Simulation summary

| Formula | System | Method | Remark | Result |
|---|---|---|---|---|
| amorphous In-Zn-O (In:Zn = 1:5) containing one interstitial O2 molecule | void-adjacent site where it sits as triplet O2 in charge state 0, one O not bonded to any metal, the other bonded to Zn at 2.27 Å | DD-PBE0 | a learned potential made the glass; not checked against measurements, and a related check on crystals missed; one site in one model | effective Hubbard correlation energy U of the defect -0.05 eV |
| self-trapped holes (a peroxide at charge +2) in amorphous In-Ga oxide (In:Ga = 1:2) | on atoms within a few Å of an O site at the top of the valence band, originally bonded to Ga at 1.87 Å, In at 2.02 Å, In at 2.05 Å | HSE06 (relaxed in HSE06) | a learned potential made the glass; not checked against measurements, and a related check on crystals missed; one site in one model | effective Hubbard correlation energy U of the defect -1.10 eV |
| C dangling bond back-bonded to three Si atoms near the interface of SiO2 on the polar faces of 4H-SiC (model 3) | in the 4H-SiC, 1.0 Å away from interface 2 with SiO2, C face (000-1) | HISS | one site in one model; the same calculation in HSE06 failed its lab check | effective Hubbard correlation energy U of the defect at charge 0 2.40 eV |
| V_N near the Al2O3/GaN(0001) interface | depth 0.9 Å in GaN, interface 2 = N-polar (000-1) GaN meeting Al2O3, 1 Al + 3 Ga nearest neighbours | HISS | one site in one model; the same calculation in HSE06 missed its lab check | effective Hubbard correlation energy U of the defect at charge +1 2.75 eV; effective Hubbard correlation energy U of the defect at charge 0 0.48 eV |
| N on O's site in amorphous In-Zn oxide (In:Zn = 2:1) | at an O site originally bonded to Zn at 1.87 Å, In at 2.04 Å, Zn at 2.05 Å | DD-PBE0 | a learned potential made the glass; not checked against measurements, and a related check on crystals missed; a single hole may be bound too weakly; one site in one model | effective Hubbard correlation energy U of the defect 0.20 eV |
| N on O's site in amorphous InGaZnO4 (cooled at 3 K/ps) | at an O site originally bonded to Zn at 1.97 Å, In at 2.10 Å, In at 2.27 Å, In at 2.45 Å | r²SCAN | a learned potential made the glass; not checked against measurements, and a related check on crystals missed; a single hole may be bound too weakly; one site in one model | effective Hubbard correlation energy U of the defect 0.42 eV |
| interstitial O in a non-crystalline In-Ga-Zn mixed oxide (In:Ga:Zn = 2:3:1 by moles of metal) | peroxide-type site, coordination in charge state 0: O_a (Ga 1.89 Å, In 2.37 Å), O_b (Ga 1.94 Å, In 2.20 Å) | HSE06 (relaxed in HSE06) | a learned potential made the glass; not checked against measurements, and a related check on crystals missed; one site in one model | effective Hubbard correlation energy U of the defect -0.81 eV |
| N3≡Ga• dangling bond near the Al2O3/Al0.25Ga0.75N(0001) interface | in the Al0.25Ga0.75N, 0.8 Å away from interface 1 with Al2O3, gallium face (0001) | HISS | one site in one model; the same calculation in HSE06 failed its lab check on Si and SiC | effective Hubbard correlation energy U of the defect at charge 0 0.51 eV |
| N on O's site in amorphous In-Ga-Zn oxide (In:Ga:Zn = 1:1:2) | at an O site originally bonded to Zn at 1.92 Å, Zn at 1.95 Å, In at 2.11 Å | HISS | a learned potential made the glass; not checked against measurements, and a related check on crystals missed; a single hole may be bound too weakly; one site in one model; includes a lasting rearrangement of the glass | effective Hubbard correlation energy U of the defect -0.28 eV |
| N on O's site in amorphous In-Ga-Zn oxide (In:Ga:Zn = 1:4:1) | at an O site originally bonded to Zn at 1.96 Å, Zn at 1.98 Å, Ga at 2.02 Å, In at 2.17 Å | HSE | a learned potential made the glass; not checked against measurements, and a related check on crystals missed; a single hole may be bound too weakly; one site in one model; includes a lasting rearrangement of the glass | effective Hubbard correlation energy U of the defect -0.76 eV |
| V_Si defect near SiO2-covered Si(001) (model 3) | 8.8 Å on the Si side of interface 2, site bonded to 4 Si atoms | HISS | one site in one model; the defect moves or rebonds away from this site; the same calculation in HSE06 missed its lab check | effective Hubbard correlation energy U of the defect at charge 0 0.62 eV |
| interstitial O2 in a-InGaZnO with In:Ga:Zn = 5:1:3 | void-adjacent site where it sits as triplet O2 in charge state 0, one O not bonded to any metal, the other bonded to In at 2.59 Å | DD-PBE0 | a learned potential made the glass; not checked against measurements, and a related check on crystals missed; one site in one model | effective Hubbard correlation energy U of the defect 0.59 eV |
| Y on Hf's site near the interface of monoclinic HfO2(001) on amorphous SiO2 | 0.9 Å into the monoclinic HfO2 from interface 2, at a site bonded to 7 O | TASK | one site in one model; the same calculation in HSE06 missed its lab check | effective Hubbard correlation energy U of the defect at charge 0 0.19 eV |
| N on O's site in amorphous In-Zn oxide (In:Zn = 1:1) | at an O site originally bonded to Zn at 1.96 Å, In at 2.09 Å, In at 2.14 Å, Zn at 2.22 Å | HSE06 (relaxed in HSE06) | a learned potential made the glass; not checked against measurements, and a related check on crystals missed; one site in one model; includes a lasting rearrangement of the glass | effective Hubbard correlation energy U of the defect 0.08 eV |
| holes self-trapped as a peroxide in the +2 charge state in amorphous indium gallium oxide (In:Ga atomic ratio 2:1) | on atoms within a few Å of an O site at the VBM, initially bonded to Ga (1.88 Å), In (2.09 Å) and In (2.55 Å) | HSE06 (relaxed in HSE06) | a learned potential made the glass; not checked against measurements, and a related check on crystals missed; one site in one model | effective Hubbard correlation energy U of the defect -0.77 eV |
| hydrogen interstitial close to the amorphous Al2O3/amorphous SiO2 interface | within amorphous SiO2, 1.5 Å off interface 2, attached to 1 O in charge state q = +1, to 1 Al in charge state q = -1 | TASK | one site in one model; its depth differs with its charge; the same calculation in HSE06 missed its lab check | effective Hubbard correlation energy U of the defect at charge 0 -4.23 eV |
| •Si≡O3 defect near the interface of SiO2 on Si-strained Si0.75Ge0.25(110) | at a depth of 4.3 Å in amorphous SiO2 from interface 2 | TASK | one site in one model; the same calculation in HSE06 missed its lab check | effective Hubbard correlation energy U of the defect at charge 0 2.10 eV |
| interstitial O in amorphous In-Zn-O with an In/Zn atomic ratio of 1/3 | site that at defect charge 0 hosts a peroxo group, with three O–Zn bonds of 1.98, 2.04 and 2.42 Å from one O and two of 1.98 and 2.04 Å from the other | r²SCAN | a learned potential made the glass; not checked against measurements, and a related check on crystals missed; a single hole may be bound too weakly; one site in one model | effective Hubbard correlation energy U of the defect -0.32 eV |
| an N dangling bond (backed by three Ga) near the interface of Al2SiO5 on GaN(0001) | 1.2 Å into the GaN from interface 2, the N face, (000-1), of GaN against Al2SiO5 | r²SCAN | one site in one model; the same calculation in HSE06 failed its lab check on Si and SiC | effective Hubbard correlation energy U of the defect at charge 0 0.83 eV |
| an O vacancy near the interface of HfO2/SiO2 on Si(110) | 1.0 Å into the amorphous SiO2 from interface 2, the first interface of SiO2 with HfO2, at a site bonded to 2 Hf + 1 Si | r²SCAN | one site in one model; includes a wider rearrangement of the stack; the same calculation in HSE06 missed its lab check | effective Hubbard correlation energy U of the defect at charge +1 -0.48 eV |
| N_O in amorphous In-Ga-Zn-O (In:Ga:Zn = 3:1:1) | O site, d(In–O) = 2.03, 2.06, 2.09 Å in the defect-free cell | DD-PBE0 | a learned potential made the glass; not checked against measurements, and a related check on crystals missed; a single hole may be bound too weakly; one site in one model | effective Hubbard correlation energy U of the defect -0.14 eV |
| threefold-coordinated Si atom with one dangling bond and three C neighbours, near the interface between Al2O3 and 4H-SiC(0001) | in the 4H-SiC, 0.9 Å away from interface 1 with Al2O3, Si face (0001) | HSE | one site in one model; this method failed its lab check | effective Hubbard correlation energy U of the defect at charge 0 0.86 eV |
| N on O's site in amorphous In-Ga-Zn oxide (In:Ga:Zn = 10:1:1) | at an O site originally bonded to In at 2.15 Å, In at 2.15 Å, In at 2.21 Å, In at 2.21 Å | DD-PBE0 | a learned potential made the glass; not checked against measurements, and a related check on crystals missed; a single hole may be bound too weakly; one site in one model | effective Hubbard correlation energy U of the defect -0.10 eV |
| oxygen interstitial close to the amorphous SiO2/amorphous InGaZnO4 interface | within amorphous SiO2, 1.6 Å off interface 2, attached to 2 O in charge state q = +2, to 2 Si in charge state q = -2 | HSE | one site in one model; the defect moves or rebonds away from this site; not converged with the cell's size; this method missed its lab check | effective Hubbard correlation energy U of the defect at charge -1 -0.60 eV |
| holes self-trapped as a peroxide in the +2 charge state in amorphous indium gallium oxide (In:Ga atomic ratio 3:1) | on atoms within a few Å of an O site at the VBM, initially bonded to Ga (1.82 Å), In (2.06 Å) and In (2.10 Å) | HSE | a learned potential made the glass; not checked against measurements, and a related check on crystals missed; a single hole may be bound too weakly; one site in one model; includes a lasting rearrangement of the glass | effective Hubbard correlation energy U of the defect -0.90 eV |
| N_O in amorphous In-Ga-Zn-O (In:Ga:Zn = 2:1:3) | at the oxygen site bound to zinc at 1.98 and 2.08 Å and to indium at 2.17 and 2.22 Å prior to defect formation | HSE06 (relaxed in HSE06) | a learned potential made the glass; not checked against measurements, and a related check on crystals missed; one site in one model | effective Hubbard correlation energy U of the defect 0.20 eV |
| N_O defect in amorphous Ga2O3 | O site, d(Ga–O) = 1.90, 1.90, 1.98 Å in the defect-free cell | HSE06 (relaxed in HSE06) | a learned potential made the glass; not checked against measurements, and a related check on crystals missed; one site in one model | effective Hubbard correlation energy U of the defect 0.60 eV |
| near-interfacial V_O in an amorphous HfO2/InGa3Zn2O8 bilayer, both layers amorphous | site with 1 Ga, 1 In and 1 Zn neighbors in amorphous InGa3Zn2O8, 2.6 Å away from interface 2 | HSE | one site in one model; not converged with the cell's size; a lower structure may be missing; this method missed its lab check | effective Hubbard correlation energy U of the defect at charge +1 -1.21 eV |
| interstitial O in a non-crystalline In-Ga-Zn mixed oxide (In:Ga:Zn = 1:3:6 by moles of metal) | at a site where it rests at charge 0 as a peroxide ion, with O bonded to Zn at 2.04 Å, In at 2.27 Å, Zn at 2.34 Å, and O bonded to Zn at 1.99 Å, Zn at 2.12 Å | HSE | a learned potential made the glass; not checked against measurements, and a related check on crystals missed; a single hole may be bound too weakly; one site in one model | effective Hubbard correlation energy U of the defect -0.38 eV |
| interstitial O in amorphous Ga-Zn-O with an Ga/Zn atomic ratio of 1/5 | site with a peroxo group for q = 0, binding Ga (1.94 Å) and two Zn (2.05, 2.23 Å) through one O, and two Zn (1.97, 2.14 Å) through the other | HSE06 (relaxed in HSE06) | a learned potential made the glass; not checked against measurements, and a related check on crystals missed; one site in one model; a lower form of another sort isn't counted | effective Hubbard correlation energy U of the defect -0.67 eV |